Computed values

Task: estimate the PBEsol on rescaled r2SCAN geometries result for I trapped at a vacancy of Pt in platinum dialuminide (PtAl2) [#225] (iodine with 8 Al in its first coordination shell) (remark: not checked against measurements; the lowest interstitial has a host atom off its site, which may take a high barrier to reach; in the undisturbed crystal it would dissolve less, bind to vacancies much more strongly and perhaps move faster).
Answer: binding energy of interstitial iodine to the vacancy excluding ZPE (positive for attraction) 2.32 eV and trapping energy of interstitial iodine at the vacancy (positive if trapping is favourable, including r2SCAN zero-point energy) 2.32 eV

Task: estimate the B3LYP-D4/C-PCM result for Int2 of Mo-O bond breaking in MoO2(OH)-OMoO2OH by H2O2 in aqueous solution (cluster model of MoO3, O-O bond of the reagent kept) (3 further explicit waters, etchant at 1 mol/L, a path on which the metal first binds the new group; at this point: with the bond whole and a new group other than water on the metal).
Answer: internuclear distance of the scissile Mo–O bond to the leaving group 1.927 Å

Q: What does DD-PBE0 on HSE06 geometries give for tungsten replacing hafnium next to aluminum replacing zirconium in hafnium zirconate (HfZrO4) [#7] (polar orthorhombic phase, Hf and Zr in alternate (001) planes, charge -2, spin 3/2, about C1 symmetry, nucleus: W with 6 O at 2.08 to 2.24 Å, part of the defect and with the most spin) (remark: transition-metal guests' couplings missed their lab check; the orbital term is left out, and may be large; the isotropic part lacks core polarization)?
A: The b(¹⁸³W) (hyperfine tensor with A∥ = a + 2b) is -2.54 MHz.

Task: estimate the HSE06 ΔSCF result for a Si atom (bonded to 3 Si at 2.35 to 2.42 Å; 0.0 Å from the defect's centre; 0.4 Å into the Si from the Si/SiO2 interface at the channel's lower face) at a Si dangling bond (backed by three Si) (charge -1; 0.4 Å into the Si from the Si/SiO2 interface at the channel's lower face) in a stack of ZrO2-on-SiO2 dielectric stack on the (001) surface of silicon (remark: atoms' shifts narrowly missed their lab check; one small model of the interface; the frozen core made Si's shifts 12% too large in test molecules).
Answer: change in the same atom's Si 2p binding energy on introducing the defect -1.44 eV

Task: estimate the hybrid DFT (HSE06) result for tantalum replacing hafnium next to lutetium replacing hafnium in monoclinic hafnium(IV) oxide [#14] (charge -1, spin 1/2, about C1 symmetry, nucleus: Ta with 7 O at 2.00 to 2.24 Å, part of the defect and with the most spin) (remark: transition-metal guests' couplings missed their lab check; much of the isotropic part may be the PAW potential's error; the PAW potential made test molecules' isotropic parts too large; the orbital term is left out, and may be large; the isotropic part lacks core polarization; in a test radical the isotropic part was over 25% off the all-electron value).
Answer: Fermi contact term of the ¹⁸¹Ta hyperfine coupling -463 MHz

Q: What does PBEsol on HSE06 geometries give for Re on Ga's site in InGaZnO4 [P2/m] (Ga and Zn ordered in rows, charge +2, spin 1, about Cs symmetry, nucleus: In with 6 O at 2.15 to 2.31 Å, 3.69 Å from the atom with the most spin)?
A: The CQ(¹¹⁵In) is 211 MHz and the spin density integrated over the atom's Voronoi cell is 0.007 electrons.

Q: What does r2SCAN+rVV10 give for a surface O atom (bonded to 2 Zr; accepting an H bond from N; 0.4 Å below the adsorbate-free surface's top heavy atom) beside reacted Hf(NEt2)4 (turned into C16H41HfN4 (with H from the slab, on O)) on (-111)-oriented monoclinic ZrO2 after surface hydroxylation (4.5 × 10¹⁴ OH/cm² in bridging sites) (at a coverage of 0.56/nm²) (remark: other products may be lower)?
A: The distance from O to its nearest bonded Zr neighbour is 2.00 Å, the max. O-Zr bond distance is 2.04 Å and the H···A hydrogen-bond length (accepted from N) is 1.79 Å.

Q: What does HSE06-D3(BJ)//r2SCAN+rVV10 with a ωB97M-V cluster correction give for the reaction Ge-O-H* + ZnEt2 → Ge-O-ZnEt* + C2H6 (next cycle's ligand exchange; following O-H* + GeCl4 → O-GeCl3* + HCl and then O-GeCl3* + H2O → O-GeCl2(OH)* + HCl and then O-GeCl2(OH)* + H2O → O-GeCl(OH)2* + HCl and then O-GeCl(OH)2* + H2O → O-Ge(OH)3* + HCl; the grafted Ge is bonded to one O of the surface) on α-cristobalite SiO2(101) at a hydroxyl coverage of 4.9 nm⁻² (one OH per silanol Si) (lateral cell size 1.63 nm²) (remark: not checked against measurements)?
A: The E_ads before reaction (negative = bound) is -0.78 eV.

Q: What does PBEsol on rescaled r2SCAN geometries give for cleavage through a sheet of interstitial O in the (100) plane of Cu [Fm-3m] (3.92 O per nm² or 1 per 4 primitive cells of the plane, neutral cell, cut between atomic planes 1.79 Å apart) (remark: not checked against measurements)?
A: The rigid ΔW_sep per O atom (doped minus pure crystal) is -1.70 eV, the rigid-block cohesive strength estimated at the separation of maximum traction in r2SCAN is 18.6 GPa and the relative change in maximum cleavage stress with respect to the pristine crystal, estimated at the separation where the r²SCAN traction peaks is -25.5 %.

Task: estimate the DFT (r2SCAN) result for a Zn atom (neighbours O at 1.99, 2.03, 2.03 and 2.06 Å; nearest metal Zn at 2.78 Å; 2.34 Å from the defect) at interstitial H (charge +1; as a hydroxyl; nearest metals Zn at 2.3 Å, Zn at 2.4 Å, Zn at 2.5 Å, Zn at 2.8 Å and In at 3.3 Å) in indium zinc oxide (amorphous, 1 In per 3 Zn) (remark: not checked against measurements; a learned potential made the glass; includes a lasting rearrangement of the glass; without the cell's charged background, about 0.2 eV higher per unit of positive charge; with the core hole its sign may differ).
Answer: Zn 1s binding energy shift in the initial-state approximation, relative to the Zn mean in the pristine film 0.16 eV and initial-state Zn 1s core-level shift (CLS) from the same atom's binding energy in the pristine structure 0.33 eV

Task: estimate the transition-state theory with Eckart tunneling on ωB97M-V//ωB97X-D3(BJ) result for the gas-phase ligand exchange TiCpCl3 + Al(CH3)3 → Ti(CH3)Cl3 + Al(CH3)2Cp (remark: not checked against measurements; a lower saddle may exist).
Answer: common logarithm of the limiting high-pressure reaction probability per collision at 100 °C -30.4, common logarithm of the limiting high-pressure reaction probability per collision at 200 °C -25.5, common logarithm of the limiting high-pressure reaction probability per collision at 300 °C -22.3 and common logarithm of the limiting high-pressure reaction probability per collision at 400 °C -20.0

Q: What does collision-limit rate theory on r2SCAN-D4//ωB97X-D3(BJ) give for the gas-phase ligand exchange ZrF4 + GeH4 → ZrHF3 + GeH3F (remark: not checked against measurements; no saddle was found, and the real rate may be far lower)?
A: The upper limit to log₁₀ k at 100 °C (high-pressure limit, k in cm³ molecule⁻¹ s⁻¹) is -32.5, the upper limit to log₁₀ k at 200 °C (high-pressure limit, k in cm³ molecule⁻¹ s⁻¹) is -27.3, the upper limit to log₁₀ k at 300 °C (high-pressure limit, k in cm³ molecule⁻¹ s⁻¹) is -23.9 and the upper limit to log₁₀ k at 400 °C (high-pressure limit, k in cm³ molecule⁻¹ s⁻¹) is -21.5.

Task: estimate the harmonic transition-state theory on optB88-vdW//rev-vdW-DF2 result for the reaction RhF6* → RhF5* + F* on Si-terminated MnP-type RhSi(011) (axes b < a < c) precovered with 12.6 Si per nm² (1.58 nm² cell) (remark: the same calculation in rev-vdW-DF2 missed its lab check on clean surfaces' barriers; the surface itself rearranges; the layer rearranges into a higher form than its reference, and a lower one may exist; an adsorbed state may be short-lived; it may split as it lands; the search may have missed a lower arrangement of the layer; no saddle was found on the path; may be too fast, as any rise to the separated fragments isn't counted; further bonds break past the saddle).
Answer: 200 °C forward rate constant, log10(k/s⁻¹) 13.0, 300 °C forward rate constant, log10(k/s⁻¹) 13.1 and 400 °C forward rate constant, log10(k/s⁻¹) 13.1

Q: What does r2SCAN-D4/SMD//B3LYP-D4 give for the aqueous cleavage of the Hf-O bond of Hf(OH)3-OY(OH)2(H2O) (a cluster model of doped or mixed HfO2) by water (pure-water hydrolysis, 3 explicit water molecules added) (remark: this method missed its lab check; includes the metal's uptake of water; the metal may hold too few waters; forms with a further bridge, which can be much lower, were left out)?
A: The free energy barrier to Hf–O bond breaking measured from the isolated reactants at 25 °C is -60.6 kJ/mol and the free energy of the product complex with respect to the isolated reactants at 25 °C is -80.5 kJ/mol.

Q: What does LAK on r2SCAN geometries give for an O atom (bonded to 3 Ga at 1.81 to 2.10 Å) in gallium zinc oxide (amorphous, 5 Ga per 1 Zn) (pristine, quenched model 3) (remark: such values missed their lab check; a learned potential made the glass)?
A: The ¹⁷O QCC (C_Q) is 4.81 MHz.

Q: What does hybrid DFT (HSE06) give for mercury replacing tin in cassiterite (tin(IV) oxide) (charge 0, spin 1, about D2h symmetry, nucleus: Sn with 6 O at 2.04 to 2.07 Å, 3.23 Å from the atom with the most spin, mean of 2 alike)?
A: The spin density integrated over the atom's Voronoi cell is -0.003 electrons, the spin-up minus spin-down s occupation in the atom's PAW sphere is -0.005 electrons, the p contribution to the site's PAW-sphere spin magnetisation is -0.003 electrons, the d contribution to the site's PAW-sphere spin magnetisation is 0.003 electrons and the atomic f spin population ρf (PAW sphere) is 0.001 electrons.